Computed values

1. ZrO2: monoclinic ZrO2 with 1 C and 1 Y added, and 1 Zr removed, in charge state −1, structure 2128f7: PBEsol energy difference ΔE with respect to the starting configuration -0.07 eV
2. layered alpha-lithium aluminum oxide: DD-r2SCANH calculated energy band gap 10.7 eV
3. Cs3Sc2Br9 (space group P63/mmc): r2SCAN+rVV10 atomic volume 34 Å³ per atom
4. CuBr:Li (30% CuI, [Li] = 10^16 cm⁻³, growth temperature 100 °C, anion share 0.7): HSE (33% exact exchange) defect energies in mass action log10 of the hole concentration in cm⁻³ 17.79, solid solubility as log10(atoms/cm³) 20.90, solute supersaturation Δμ -0.363 eV